DFT results

monoclinic Hf3Nb2Cr3N8 (Pm) | DFT (PBEsol) | shortest Cr–neighbor distance in the first coordination shell 2.061 Å | distance from chromium to the furthest atom in its first coordination sphere 2.203 Å